First-principles data

[OFR2] Sr2AuGe (Amm2) (remark: doubtful: it includes the strain energy of another functional's geometry): formation energy = -0.6 eV/atom
[BEEF-vdW] Al3CuNi2 (Imma): formation energy = -0.4 eV/atom
[PET-OMAD-S (machine-learned potential)] Al3As5In2 (I-4m2): formation energy = -0.3 eV/atom
[AM05] AgInSe4Zn2 (I-42m): formation energy = -0.5 eV/atom